1. amorphous InGaZnO$_4$ with a low mass density of 5.53 g cm⁻³, Ga atom (bonded to 4 O at 1.83 to 1.90 Å) (the highest in coupling of 4 such), undefected host, quenched structure no. 2: HSE06 on r2SCAN geometries (remark: such values missed their lab check; a learned potential made the glass) quadrupole coupling C_Q of ⁷¹Ga 23.9 MHz
2. amorphous SiO$_2$ with 4.1 OH/nm², reaction O-H* + RuO4 → O-RuO3(OH)* at a full inhibitor layer of 1,2,4-triazole (bound by triazole + OH* → C2H2N3* + H2O; 3.4 per nm²), in-plane cell area 1.45 nm²: r2SCAN+rVV10 (remark: an unconfirmed saddle; one patch of a glass that a learned potential made; the slab has a lower form) Bader charge of the reacting H atom at the transition state 0.64 e, Bader charge of the reacting Ru atom at the transition state 2.37 e